We ran transition-state theory on ωB97M-V//r²SCAN+rVV10 on dicarbonyl(methylcyclopentadienyl)(nitrosyl)molybdenum adsorbed on amorphous Al2O3 with 7.2 OH per nm² (1.11 nm² cell) (remark: not checked against measurements; one patch of a glass that a learned potential made; the slab has a lower form) and found that its Arrhenius desorption activation energy of the intact molecule at 250 °C is 1.16 eV, its lg(k$_{des}$/s⁻¹), molecular desorption, T = 150 °C is 4.6, its lg(k$_{des}$/s⁻¹), molecular desorption, T = 250 °C is 7.3, its lg(k$_{des}$/s⁻¹), molecular desorption, T = 350 °C is 9.1 and its lg(k$_{des}$/s⁻¹), molecular desorption, T = 450 °C is 10.3.

We ran B2GP-PLYP-D3(BJ)//ωB97X-D3(BJ) on the gas-phase dissociation CuCp(NH3) → CuCp + NH3 (remark: not checked against measurements) and found that its bond strength (BDE, 0 K) is 1.51 eV.

When gaseous SiS (name: silicon monosulfide) is calculated with ωB97X-D3(BJ), the Si–S distance is 1.917 angstrom.

We ran harmonic transition-state theory on rev-vdW-DF2 on the elementary step CH$_{3}$C* → CH$_{3}$* + C* on Al$_{3}$Ti(110) with Al termination (remark: this method missed its lab check on barriers; a lower minimum than the products' lies just after the saddle) and found that its common logarithm of the rate constant of the back reaction in s⁻¹ per site, at 300 °C and unit coverages is 2.9.

When N$_{2}$ on an otherwise clean Ir(111) surface (0.98 intact molecules per nm²) is calculated with rev-vdW-DF2 (remark: the same calculation in r2SCAN+rVV10 missed its lab check), the adsorption energy (negative if bound) is -0.55 eV.

When the H-loss channel forming GeH(CO)⁻ in DEA to gaseous GeH$_{2}$(CO) is calculated with r²SCAN-D4//ωB97X-D3(BJ) (remark: not checked against measurements), the E$_{th}$ (thermochemical, 0 K) is 1.23 eV.

We ran PBEsol ΔSCF on r²SCAN geometries on the O vacancy (V$_\text{O}$) in InGaZnO$_{4}$ in P2/m, #10 (Ga and Zn ordered in rows, charge 0, on the O site with 2 Ga at 1.88 to 2.15 Å and 2 Zn at 1.97 Å, atom: Zn with 4 O at 2.01 to 2.28 Å, 1.7 Å from the defect) (remark: such values missed their lab check, which had only other elements) and found that its Zn 2p core-level shift relative to the perfect crystal is 0.19 eV.

When the AlCl2 + HCl abstraction channel of the gas-phase H + AlCl3 reaction is calculated with CCSD(T)//ωB97X-D3(BJ), the molar reaction enthalpy Δ$_{r}$H at T = 298 K is 53.6 kJ/mol.

When an inhibitor layer of ethanol (bound by EtOH + OH* → C2H5O* + H2O) on Cu$_{2}$O(100) with 5.6 bridging OH/nm² (model of native copper oxide) (surface cell area 1.43 nm²) is calculated with optB88-vdW//r²SCAN+rVV10 (remark: r2SCAN+rVV10 missed its lab check on layers' densities and losses), the ΔE per molecule added, θ = 4.2 → 4.9 nm⁻² is -0.22 eV and the ΔE per molecule added, θ = 4.9 → 5.6 nm⁻² is -0.25 eV.

We ran ωB97M-V/C-PCM//B3LYP-D4 on the aqueous cleavage of the Ge-O bond of GeH(GeH3)2-OH (a cluster model of germanium) by HF with H3O⁺ (associative route in 1 M pre-associated etchant with 3 extra explicit solvent waters) (remark: this method missed its lab check; the change with temperature is unreliable; rough, as its top isn't a saddle) and found that its log10(k$_{Eyring}$/s⁻¹) per bond at 80 °C with 1 mol/L pre-associated etchant is 7.4.

We ran RPBE on rhodium cluster (n = 4) on a bare TiN(111) substrate with an titanium-terminated surface (most stable cluster geometry obtained, surface reaction not included) (remark: the same calculation in r2SCAN+rVV10 missed its lab check; a larger cell may hold a lower, longer shape; the program warned about an electronic state; the slab's magnetism may be an artefact) and found that its average adatom–adatom binding energy per atom of the cluster, isolated-adatom reference (positive = attractive) is 0.09 eV and its adatom detachment energy (one atom, final state an isolated adatom) is 0.13 eV.

We ran HSE06 on r²SCAN geometries on the coherent (111) twin boundary in InAs in F-43m, #216 (rotation twin, hole density of 2×10²⁰ /cm³ in the valence band) (remark: not checked against measurements; the cell has little or no gap) and found that its planar fault energy is 12.9 mJ/m².

We ran transition-state theory on r²SCAN+rVV10 on the reaction Ta(NMe2)5 → Ta(NMe2)4* + NMe2* (Ta(NMe2)5 = pentakis(dimethylamido)tantalum) on pristine Ru(0001) (surface cell area 1.01 nm², p = 10 Pa) (remark: this method missed its lab check on sticking probabilities; crowded by its periodic images) and found that its k$_{B}$ T² d ln k/dT for the reaction from the adsorbed state at 250 °C is 0.06 eV, its log10 of the attempt frequency for reaction from the adsorbed state in s⁻¹ at 250 °C is 12.6, its log10 of the forward rate constant from the adsorbed state (s⁻¹) at 250 °C is 12.0, its log10 k$_{r}$ (reverse reaction, k$_{r}$ in s⁻¹) at 250 °C is 2.1 and its base-10 logarithm of the reactive sticking coefficient, 250 °C is 0.0.

When the reaction Al(N(CH3)2)2(acac)* → Al(N(CH3)2)(acac)* + N(CH3)2* on Al-terminated θ-CuAl2(001) (acac: acetylacetonate) is calculated with RPBE//rev-vdW-DF2 (remark: this method puts whole depositions too far uphill), the ΔE$_{rxn}$ (species adsorbed separately) is -0.11 eV.

We ran RPBE//rev-vdW-DF2 on the elementary step SiH$_{3}$OH* + * → SiH$_{3}$* + OH* on W(110) (remark: it probably has a faster way to split) and found that its activation energy (E$_{a}$) relative to the adsorbed reactant state is 0.65 eV and its transition-state energy relative to the gas-phase reactant is -1.54 eV.

When an As interstitial (As$_\text{i}$) in β-Si$_{3}$N$_{4}$ is calculated with DD-RSH-CAM (remark: a lower state may be missing; a further charge may be stable; this method missed its lab check), the lower limit of the stable charge states is -3 e.

When oxygen vacancy near the a-Al$_{2}$O$_{3}$/a-InGa$_{3}$Zn$_{2}$O$_{8}$ interface (1.2 Å from interface 1 in a-Al$_{2}$O$_{3}$, coordinated by 2 Al and 1 Ga, E$_{F}$ at the a-InGa$_{3}$Zn$_{2}$O$_{8}$ VBM, chemical potential referenced to O$_{2}$ molecules) is calculated with r2SCAN meta-GGA (remark: one site in one model; a nearby site is lower; a lower state of another sort isn't counted; includes a wider rearrangement of the stack; not converged with the cell's size; a lower structure may be missing; not checked against measurements), the formation energy (q = +2) is 1.06 eV.

When one CO2 molecule in densified amorphous SiO$_{2}$ network (diffusion bottleneck in a single cell, Si10O10 ring, centred 1.97 Å from the closest atom of the pristine glass, closest O···O contact 2.47 Å) is calculated with rev-vdW-DF2 on r²SCAN+rVV10 geometries (remark: not checked against measurements; the glass is a bond-switching model), the percolation barrier for permeation through the glass, measured from the free gas is 2.13 eV and the E$_{a}$ for diffusion (highest transition state on the easiest route through the glass vs. the most stable site) is 2.24 eV.

We ran RPBE//rev-vdW-DF2 on the reaction Al(Me-amd)(C2H5)* → Al(Me-amd)* + C2H5* on Al/Co-terminated CoAl(110) (Me-amd: N,N'-dimethylacetamidinate) (remark: this method puts whole depositions too far uphill) and found that its ΔE$_{rxn}$ (species adsorbed separately) is -0.56 eV.

When oxygen vacancy near the a-HfO$_{2}$/a-In$_{2}$O$_{3}$ interface (1.0 Å into the amorphous HfO2 from interface 1, total charge 0, reaction: the O vacancy + H2 → 2 H on its cations) is calculated with RPBE (remark: one path at one site in one model; an end point may not be fully relaxed; may include a change elsewhere in the stack; more than one step, with one saddle converged; the path dips below its end; not checked against measurements), the reverse activation energy is 0.96 eV.

When an O atom (bonded to 3 In and 1 Ga; 2.51 Å from the defect) at an O vacancy (charge 0; the missing O was bonded to 3 In; nearest metals In at 1.7 Å, In at 1.9 Å, In at 2.6 Å, Ga at 3.4 Å and Ga at 3.5 Å) in amorphous oxide of In and Ga in the atomic ratio 1:1 is calculated with LAK on r²SCAN geometries (remark: such values missed their lab check; a learned potential made the glass), the ¹⁷O quadrupolar coupling constant C_Q is -2.17 MHz.

We ran B3LYP-D4/C-PCM on the first transition state in the aqueous cleavage of the Si-O bond of Si(CH2Cl)(OH)2-OSiH3 (a cluster model of a low-k film or a silane's monolayer) by HF2⁻ (3 further explicit waters, etchant at 1 mol/L, associative path; at this point: Si-F forms and H transfer) and found that its Si–O distance to the leaving group is 1.670 angstrom, its abs(ν$_{imag}$) is 143 cm^-1, its forming Si–F bond distance is 2.229 angstrom and its ∠(incoming group···central atom–leaving group) is 175 deg.

When the reaction Rh(CH3)(PF3)2* → Rh(PF3)2* + CH3* on Rh(211) is calculated with harmonic transition-state theory on rev-vdW-DF2 (remark: this method missed its lab check on barriers), the log10(k$_{f}$/s⁻¹) at 200 °C is 12.1, the log10(k$_{f}$/s⁻¹) at 300 °C is 12.3, the log10(k$_{f}$/s⁻¹) at 400 °C is 12.4 and the common logarithm of the rate constant of the back reaction in s⁻¹ per site, at 300 °C and unit coverages is 5.9.

We ran DFT (PBEsol) on the Zn–vacancy pair moving on the Ta sublattice in θ-TaN in P-6m2, #187 (path: the lowest for long-range travel within one plane) (remark: a doubtful electronic state; not checked against measurements) and found that its migration energy is 3.05 eV, its activation volume for migration (positive when the barrier increases with pressure) is 3.0 Å^3, its dE_m/dε for in-plane biaxial strain, (001) plane (ε > 0 in tension) is -172 meV/%, its min. dE_m/dε over orientations (uniaxial stress ∥ [100], tensile ε > 0) is -97 meV/% and its highest change in migration barrier per unit tensile strain over all orientations, uniaxial stress along [100] is 12 meV/%.

When interstitial Ga in wurtzite GaN in P63mc (in its lowest form at each charge) is calculated with DD-r²SCAN (remark: not checked against measurements), the charge-state +2 relaxation volume, Fermi level pinned to the valence band edge is 17.4 Å^3, the defect relaxation volume in charge state +2 at E$_{F}$ = E$_{CBM}$ is 29.5 Å^3, the rate of change of the formation energy with equibiaxial tensile strain in (001), charge +2, Fermi level at the top of the valence band is -320 meV/% and the dE_f/dε (uniaxial stress ∥ [100], tensile ε > 0, q = +2, E$_{F}$ = E$_{VBM}$) is -108 meV/%.

When a substitutional Ge atom (Ge$_\text{Si}$) in c-Si (neutral charge state, defect density 1×10²⁰ cm⁻³) is calculated with r²SCAN + T-matrix and Boltzmann transport (remark: this method missed its lab check), the average phonon-defect scattering rate at 1 THz is 0.074 ns⁻¹, the average phonon-defect scattering rate at 1.5 THz is 0.46 ns⁻¹, the average phonon-defect scattering rate at 2 THz is 2.0 ns⁻¹, the average phonon-defect scattering rate at 3 THz is 51 ns⁻¹, the average phonon-defect scattering rate at 4 THz is 90 ns⁻¹ and the average phonon-defect scattering rate at 6 THz is 44 ns⁻¹.

When a free-standing 1.95 nm thick (001) film of MoSi2 in I4/mmm (15 atomic layers, both faces Si-terminated and cut 1.29 Å above the next Mo layer, 300 K, current along [010], by projection on atomic spheres) is calculated with r2SCAN meta-GGA, the layer-resolved ballistic conductance fraction (layer 7 from the top, Si plane) is 0.4 % and the layer-resolved ballistic conductance fraction (layer 8 from the top, Mo plane) is 9.2 %.

We ran ωB97M-V//ωB97X-D3(BJ) on the gas-phase dissociative ionization e⁻ + AsFBr → AsBr⁺ + F + 2 e⁻ (remark: not checked against measurements) and found that its E$_{th}$ (thermochemical, 0 K) is 13.03 eV.

When YAg$_{2}$ in I4/mmm, #139 is calculated with r²SCAN + Boltzmann transport with electron-phonon scattering (remark: this method missed its lab check on Hall coefficients for a constant mean free path), the ordinary Hall coefficient for B ∥ a and ω$_{cτ}$ ≪ 1 at 295 K (R$_{H}$ < 0 for electrons) is -2.89 ×10⁻¹⁰ m³/C, the weak-field ordinary Hall constant at 295 K for a c-axis field (positive if hole-like) is 1.67 ×10⁻¹⁰ m³/C, the ordinary R$_{H}$ at 295 K (low-field limit, directional average, negative if electron-like) is -1.37 ×10⁻¹⁰ m³/C and the phonon-limited μ$_{H}$ at 295 K (from directional averages) is 12 cm² V⁻¹ s⁻¹.

We ran DFT (PBEsol) on La/F co-substituted polar orthorhombic Hf$_{0.5}$Zr$_{0.5}$O$_{2}$, La at 6.25% of the cation sublattice and F at 3.12% of the anion sublattice (zero stress, one Hf$_{15}$Zr$_{15}$La$_{2}$O$_{62}$F$_{2}$ special quasirandom structure (SQS)) (remark: not checked against measurements) and found that its ⟨ε$_{∞}$⟩ is 5.22.

We ran r2SCAN meta-GGA on an O atom (bonded to 2 In and 2 Zn; 3.71 Å from the defect) at interstitial H (charge -1; as a hydroxyl; nearest metals In at 2.3 Å, Zn at 2.4 Å, In at 2.5 Å, Zn at 2.5 Å and In at 2.7 Å) in a-In–Ga–Zn–O with cation ratio In:Ga:Zn = 4:1:1 (remark: not checked against measurements; a learned potential made the glass; it may ionize in a larger cell; metals trap two of the electrons, and in HSE06 such forms are almost never as stable as charge +1; without the cell's charged background, about 0.2 eV higher per unit of positive charge; with the core hole its sign may differ) and found that its initial-state O 1s core-level binding energy shift relative to the O average in the defect-free film is -0.08 eV and its initial-state contribution to the O 1s binding energy shift, referenced to the same atom with no defect present is 0.09 eV.

When an O vacancy near the interface of orthorhombic Hf$_{0.5}$Zr$_{0.5}$O$_{2}$(100) on amorphous SiO$_{2}$ (3.0 Å from interface 1 on the o-Hf$_{0.5}$Zr$_{0.5}$O$_{2}$ side, site with 2 Hf and 2 Zr neighbours) is calculated with TASK (remark: one site in one model; a nearby site is lower; a lower state of another sort isn't counted; the same calculation in HSE06 missed its lab check), the effective correlation energy U_eff at charge state +1 is 0.20 eV.